compound	symmetry	theory	photon energy at which the direct absorption coefficient reaches 1 μm⁻¹ [eV]	calculated energy difference ΔE (absorption onset minus band gap) [eV]	photon energy at which the direct absorption coefficient reaches 10 μm⁻¹ [eV]	α at 589 nm (direct transitions only) [per μm]	ideal solar cell efficiency η (thickness L = 0.5 μm, direct absorption) [%]
CaCoSi4O10	Ccce	r2SCAN+U shifted to the HSE06 gap	5.86	1.23	7.27	0.00	0.0
CoSr2O4	P21/c, monoclinic	r2SCAN+U shifted to the HSE06 gap	3.07	0.04	3.21	0.00	3.8
AgScSi2O6	C2/c	r2SCAN shifted to the HSE06 gap	5.57	0.83	6.15	0.00	0.0
C16H15FN4O	P-1, triclinic	r2SCAN+rVV10 shifted to the HSE06 gap	3.59	0.11	3.91	0.00	0.9